With HSE06 on r2SCAN+rVV10 geometries, we obtain for a vacuum-separated Hf₀.₅Zr₀.₅O₂ (001) slab containing 8 cation layers and constructed from the monoclinic structure (space group P21/c) (Hf and Zr in alternate planes, with 2 × (O replaced by 2 F) on each face per 27 Å² cell) (remark: not checked against measurements; the k-mesh can miss a band edge) an ionisation energy (face with the higher vacuum level) of 10.37 eV, an ionisation energy (face with the lower vacuum level) of 10.26 eV, an electron affinity (face with the higher vacuum level) of 4.93 eV, an electron affinity (face with the lower vacuum level) of 4.83 eV and a calculated band gap (counting any surface states) of 5.44 eV. Calculations on a t-ZrO₂ (001) slab in vacuum (P42/nmc, 7 cation layers) (indexed on a 3.6 × 3.6 × 5.2 Å cell, bare) with one-shot HSE06 on r2SCAN+rVV10 orbitals and geometries (remark: not checked against measurements; the k-mesh can miss a band edge) yield an ionisation energy (mean of both faces) of 8.37 eV, an electron affinity (mean of both faces) of 3.25 eV and a calculated band gap (counting any surface states) of 5.12 eV. Calculations on a free-standing (010) slab of polar orthorhombic (Pca21) HfO₂ with 6 cation layers (polar axis c, with 2 × (O replaced by NH) on each face per 26 Å² cell) with r2SCAN+rVV10 (remark: not checked against measurements; sensitive to the arrangement of H; the k-mesh can miss a band edge) yield an ionisation energy (mean of both faces) of 5.58 eV, an electron affinity (mean of both faces) of 2.09 eV and a calculated band gap (counting any surface states) of 3.49 eV. Calculations on a freestanding anatase (I41/amd) TiO₂ (101) slab with 3 cation layers (bare) with HSE06 on r2SCAN+rVV10 geometries (remark: not checked against measurements; the k-mesh can miss a band edge) yield an ionisation energy (mean of both faces) of 8.54 eV, an electron affinity (mean of both faces) of 4.48 eV and a calculated band gap (counting any surface states) of 4.06 eV.